A C atom (in C8H11O2Si; bonded to 3 H and O; one of 2 alike) of reacted SiPh(OMe)3 (split into C8H11O2Si (on O) and CH3O (on Si)) on dehydrated amorphous SiO₂ surface exposing strained silicon atoms and bearing 1.4 free OH groups per square nanometer (at a coverage of 0.69/nm²) was studied in r2SCAN on r2SCAN+rVV10 geometries (remark: one small patch, and a learned potential made the glass; the surface is metastable, as it has a lower form; other products may be lower), where its ground-state QTAIM charge of C equals 0.48 e, its q_Bader(C) with the core hole (hole charge included) equals -0.58 e, its core-hole-induced increase in the adsorbate's Bader electron count (overestimates CT) equals 0.07 and its range (max − min) of C 1s shifts over like atoms in the initial-state approximation equals 0.11 eV.